DFT results

With r²SCAN, we obtain for Ag$_3$VO$_4$ (silver orthovanadate) (space group No. 15) an electronic contribution to the dielectric constant from r2SCAN of 5.71.